compound, space group, functional, electric field gradient (EFG) V_zz at germanium nuclei [×10²¹ V/m²], asymmetry parameter of the electric field gradient at Ge, unsigned quadrupole coupling constant (QCC) of Ge [MHz], frequency of the uppermost Ge NQR line [MHz]
Ta2Ge, Pnma, r²SCAN, 5.24, 0.91, 24.8, 3.84